BiNiBa4O8 (space group Cmmm, no. 65) by TASK -> density of states N(E) averaged over approximately EF ± 0.4 eV 0.141 states/eV per atom
Ba2FeCoO6 (space group Fm-3m) by PBEsol -> formation energy from the elements -1.91 eV/atom